Calculated properties

| formula | space group | system | theory | remark | surface energy [J m⁻²] |
|---|---|---|---|---|---|
| NdMg2FeO6 | Pc | (11-3) surface | DFT-r2SCAN | may be polar | 1.36 |